DFT results

We ran r2SCAN+SOC on a sheet of NiSe2 and found that its electron affinity (EA) is 4.93 eV.
We ran r2SCAN meta-GGA on the (100) facet of GaAg<sub>2</sub>BO<sub>4</sub> (I-4) (slab thickness = 9.7 Å) and found that its surface formation energy is 1.26 J m-2.
We ran GGA-PBEsol on intermetallic Ta<sub>9</sub>VMo<sub>6</sub> (Cm) (two widely spaced dopants) and found that its DOS within ~0.4 eV of E<sub>F</sub> is 0.897 states/eV per atom and its energy of the pair relative to the two isolated defects is -0.081 eV.
When neutral antisite tungsten on the hafnium sublattice in Hf<sub>2</sub>WIrO<sub>8</sub> (hafnium tungsten iridium oxide) (Cmmm) (24-atom supercell, referenced to the pure elements) is calculated with vdW-DF-cx (remark: doubtful: it includes the strain energy of another functional's geometry), the formation enthalpy is 5.34 eV.
We ran HSE06 hybrid DFT on a film, in (100) orientation, of intermetallic MgRuGa (about 10 Å thick, orientation given in the ordered crystal's axes, with aluminum in place of the outermost gallium) and found that its computed band gap is 0.00 eV.
We ran SevenNet-l3i5 (machine-learned potential) on the (100) surface of Y5SbBi4 (Immm) (8.8 Å film) and found that its surface formation energy is 0.86 J m-2.
When ZnInLaTeSe<sub>2</sub> (Pm) is calculated with Hartree-Fock, the computed band gap is 7.18 eV.
When the (11-20) facet of Al<sub>2</sub>BPAs<sub>2</sub> (P3m1) (slab thickness = 5.6 Å) is calculated with DFT-LDA, the valence band maximum below the vacuum level is 4.93 eV.
We ran PET-MAD-S 1.6+D3(BJ) (machine-learned potential) on a bromine dopant on a selenium site (site 4 of 6) in Zr<sub>3</sub>HfSe<sub>6</sub>Te<sub>2</sub> (Cm) (1 out of 24) and found that its substitution energy is -0.45 eV.
We ran MACE-MPA-0 (machine-learned potential) on a neutral vacant scandium site (5-fold site) in Sc<sub>2</sub>S (scandium sulfide) (P4/nmm) (sulfur-rich, 24 atoms/cell) and found that its formation enthalpy is -0.06 eV.
We ran PET-MAD-S 1.6 (machine-learned potential) on LaRuPdSi<sub>2</sub> (lanthanum ruthenium palladium silicide) (I-4m2) (remark: without LO-TO splitting) and found that its highest Γ-point phonon frequency is 321 1/cm.
When intermetallic CaZn<sub>3</sub>In (Fmm2) is calculated with optB88-vdW, the DOS within ~0.4 eV of E<sub>F</sub> is 0.432 states/eV per atom.
We ran MS0 on the (11-20) facet of MgBeZnTe<sub>3</sub> (magnesium beryllium zinc telluride) (P3m1) (slab thickness = 8.5 Å) (remark: doubtful: it includes the strain energy of another functional's geometry) and found that its surface formation energy is 0.28 J m-2.
When the (11-20) facet of Ti<sub>2</sub>Ru<sub>3</sub>Sb<sub>2</sub> (titanium ruthenium antimonide) (R3m) (slab thickness = 10.9 Å) is calculated with HSEsol, the computed band gap is 0.28 eV.
We ran r2SCAN meta-GGA on intermetallic SrZrPt<sub>2</sub> (P4/mmm) and found that its unit cell dimension a is 3.418 angstrom, its length of lattice vector c is 7.451 angstrom, its ρ is 10.85 g/cm³, its mean nearest-neighbour distance is 2.943 angstrom and its closest atom–atom distance is 2.816 angstrom.
When a sulfur dopant on a selenium site in Ba<sub>4</sub>SbSe<sub>2</sub>Br (I4/mmm) (1 out of 8) is calculated with GGA-PBEsol, the computed max. energy gap near E<sub>F</sub> is 0.395 eV and the computed E<sub>gap</sub> (HOMO-LUMO) is 0.395 eV.